Simulation summary

When the (10-17) facet of Ti5N4 (R-3m, rhombohedral) is calculated with DFT (r2SCAN), the specific surface energy is 1.71 J/m².
We ran r2SCAN+rVV10 on the (110) surface of AcAlO3 (Pm-3m) and found that its specific surface energy is 1.95 J/m².
We ran r2SCAN+U on the (2 2 1) facet of monoclinic MoGd2O6 and found that its specific surface energy is 0.89 J/m².
We ran DFT (PBEsol) on the (2 0 -1) facet of Zr8C4O3 (C2/m, monoclinic) and found that its specific surface energy is 1.75 J/m².
We ran DFT (r2SCAN) on the (0 1 1) facet of ZnNa2GeO4 (Pc, monoclinic) (remark: may be polar) and found that its specific surface energy is 0.78 J/m².
We ran DFT (r2SCAN) on the (210) surface of Cu2B2SeS3 (C2) and found that its specific surface energy is 0.44 J/m².
We ran DFT (r2SCAN) on the (001) surface of GdCoGa2 (Cmmm) and found that its specific surface energy is 1.39 J/m².
We ran DFT (r2SCAN) on the (0 1 1) facet of Ni3Cu2Li5O10 (P-1, triclinic) and found that its specific surface energy is 1.32 J/m².
When the (33-1) surface of Li3GdBr6 (C2) is calculated with r2SCAN+rVV10, the specific surface energy is 0.27 J/m².
We ran DFT (r2SCAN) on the (20-21) facet of ReTiSi (P-62m, hexagonal) and found that its specific surface energy is 2.88 J/m².
We ran DFT (r2SCAN) on the (0 1 0) facet of PbBaSi2O6 (Cmcm, orthorhombic) and found that its specific surface energy is 0.66 J/m².
When the (01-15) facet of Sc4S (R-3m, rhombohedral) is calculated with r2SCAN+rVV10, the specific surface energy is 1.10 J/m².